A substitutional Pt impurity at the Ca site in brownmillerite Ca<sub>2</sub>Al<sub>2</sub>O<sub>5</sub> (1 in 8) was studied in HSE06, where its unit-cell edge length a equals 14.37 angstrom, its cell length b equals 5.378 angstrom, its c equals 5.278 angstrom, its doped-site bond distance d<sub>avg</sub>, averaged over the 7 nearest neighbours equals 2.395 angstrom and its per-atom volume change ΔV/V<sub>0</sub> equals 0.375 %. Within r2SCAN+D3(BJ)-ATM+SOC, a substitutional Al impurity at the Si site (site 2 of 2) in tetragonal Ti<sub>5</sub>Si<sub>4</sub> in P4<sub>1</sub>2<sub>1</sub>2 (1 in 16) is found to have an electronic DOS in a window of about ±0.4 eV centered on the Fermi energy of 0.623 states/eV per atom. Ir6Fe3Ni5 in Amm2 was studied in PET-OMat-S (machine-learned potential), where its mean atomic volume equals 12.7 Å^3/atom. The (010) surface of SnGe5 in P21/m (4.1 Å film, hydrogen-capped) was studied in HSE06, where its theoretical direct band gap equals 2.662 eV. A neutral S-on-Se antisite defect (site 2 of 3) in orthorhombic Zn<sub>7</sub>SSe<sub>6</sub> in Imm2 (28-atom cell, from the pure elements) was studied in MS2 (remark: doubtful: it includes the strain energy of another functional's geometry), where its formation energy equals -0.18 eV. A thin (110)-oriented layer of Co<sub>2</sub>Pt (about 7 Å thick ({100} on the underlying cubic axes), with Ni for the outermost Co) was studied in r²SCAN, where its electronic DOS in a window of about ±0.2 eV centered on the Fermi energy equals 1.120 states/eV per atom, its near-E<sub>F</sub> spin polarization equals -62.33 % and its max. atomic spin moment m<sub>s</sub> equals 2.101 μ_B. Within LDA, a neutral Br-on-Hg antisite defect in tetragonal Ag<sub>2</sub>HgBr<sub>4</sub> in I-42m (35-atom cell, from the pure elements) (remark: doubtful: it includes the strain energy of another functional's geometry) is found to have a formation energy of 1.56 eV. PdPtNi2Si4 in Pm was studied in HSE06, where its mean atomic volume equals 13.3 Å^3/atom. Within EAM (force field), orthorhombic Fe<sub>2</sub>Pt<sub>3</sub>Al in Cmmm is found to have a mean atomic volume of 13.5 Å^3/atom. Within OFR2, a substitutional Mg impurity at the Ir site (site 1 of 2) in orthorhombic TaIr in Pmma (1 in 12) is found to have an energy of substitution of 2.16 eV. Within r²SCAN, monoclinic RuIr<sub>3</sub>Pt<sub>2</sub>Ni<sub>2</sub>Si<sub>8</sub> in Cm is found to have a mean atomic volume of 13.2 Å^3/atom. Within r2SCAN+rVV10, a neutral Cl monovacancy (site 2 of 2) in orthorhombic Fr<sub>4</sub>AuCl<sub>3</sub> in Cmmm (32-atom cell) is found to have a net spin magnetic moment per cell of 1 μ_B and a max. atomic spin moment m<sub>s</sub> of 0.020 μ_B.